Calculated properties

α-cristobalite SiO2(101) with 4.9 F per nm², ligand transfer F* + SiBr(CH3)3 → Br* + SiF(CH3)3, which hands Br to a top Si atom (originally bonded to 3 O and 1 F), 1.63 nm² cell; transition-state theory on rev-vdW-DF2//r2SCAN+rVV10 (remark: r2SCAN+rVV10 missed its lab check on barriers); log10(rate/s⁻¹) per free site, from the gas at 1 Torr and 150 °C: -17.8; log10(rate/s⁻¹) per free site, from the gas at 1 Torr and 250 °C: -14.3; log10(rate/s⁻¹) per free site, from the gas at 1 Torr and 350 °C: -11.9; log10 k_ads→TS (s⁻¹) at 150 °C, adsorbed state as reactant: -9.8; log10 k_ads→TS (s⁻¹) at 250 °C, adsorbed state as reactant: -5.7; log10 k_ads→TS (s⁻¹) at 350 °C, adsorbed state as reactant: -2.8